DFT results

Na2ZnF4 (I4/mmm, #139)
functional: DD-PBE0
calculated smallest direct gap: 10.95 eV